DFT results

the gas-phase reaction SiF3N(CH3)2 → CH3NCH2 + SiHF3 / transition-state theory on ωB97M-V//PBE0-D3(BJ) with Lindemann falloff (remark: this method missed its lab check on main-group rates) / log10 of the rate constant in s⁻¹ at 300 °C in 100 Pa of N₂: -16.7
bilayer of α-In2Se3-type In2S3 (fourfold side up) on α-In2Se3-type In2S3 (fourfold side down) midway between AbBcA BaCcB and AbBcA CbAaC stacking, stacking written from the bottom layer up, anion sites capitalized, field-effect doping with two symmetric gates, 300 K electronic temperature, no relaxation upon doping / r2SCAN+rVV10 (remark: not checked against measurements) / electronic free energy relative to AbBcA BaCcB stacking with 3×10¹³ electrons per cm²: 21.13 meV per unit cell
pristine molybdenum (110) substrate, Cl atom (in BCl2; bonded to B, and to Mo of the surface) of the adsorbed product of the step BCl3 → BCl2* + Cl*, surface concentration Γ = 0.89 nm⁻² / RPBE ΔSCF on r2SCAN+rVV10 geometries (remark: its lab check passed, but had no case like this; the product may have lower forms) / binding energy E_b of the chlorine 2p3/2 level with respect to the Fermi energy after calibration to one experimental line: 199.27 eV
hydroxylated α-quartz SiO₂(0001) (9.7 geminal OH/nm²), Al atom (bonded to 3 Cl, and to O of the surface) of intact adsorbed AlCl3, surface concentration Γ = 0.70 nm⁻² / PBEsol ΔSCF on r2SCAN+rVV10 geometries (remark: its lab check passed, but had no case like this; its calibration, in a metal, may not carry over) / Al 2p3/2 core-level binding energy (CLBE, from the surface's pre-adsorption vacuum level, aligned to one measured peak): 80.57 eV